bare, unpassivated (0001) surface of the α polymorph of Al<sub>2</sub>O<sub>3</sub>, surface Al atom (bonded to 3 O, and to I of the adsorbate; 0.4 Å above the adsorbate-free surface's top heavy atom; one of 3 alike) beside intact adsorbed HfI4, coverage 0.73 × 10¹⁴ cm⁻² by r2SCAN+rVV10 (remark: at best metastable, as a reacted form is lower) → min. Al-O bond distance 1.69 Å, longest Al-O bond distance 1.82 Å, aluminum–iodine bond distance to the adsorbate 2.66 Å